Calculated properties

Task: estimate the PET-MAD-S 1.6 (machine-learned potential) result for HfTiAl₂ [No. 123] (under +4.5% shear between [001] and [110]) (remark: without LO-TO splitting).
Answer: highest Γ-point phonon frequency 335 cm^-1